- FeCo8Ni3 (P-31m), Co_Ni^{0} center (site 2 of 2), 36-atom cell, from the pure elements: MS0 (remark: doubtful: it includes the strain energy of another functional's geometry) formation energy -0.04 eV
- Co2Pt3Ni (P4/mmm): DFT-PBEsol elastic constant C13 187.3 GPa, elastic constant C33 344.3 GPa, elastic constant C44 143.8 GPa, largest spin moment on one atom 1.907 μB, Poisson's ratio (Hill average) 0.294
- Rb3Lu2ScPo6 (C2/m): DFT-HSE06 shear modulus (Hill average) 16.22 GPa, Young's modulus (Hill average) 40.47 GPa, energy of mixing from RbScPo2 and RbLuPo2 in the R-3m structure 2.037 meV/atom, Poisson's ratio (Hill average) 0.248, longitudinal speed of sound in a polycrystal 2.653 km/s, transverse speed of sound in a polycrystal 1.536 km/s
- Na4TcO5 (I4): BLYP (remark: doubtful: the cells may be in different spin or electronic states, so their differences needn't come from the stated change) density of states within about 0.4 eV of the Fermi level 0.450 states/eV per atom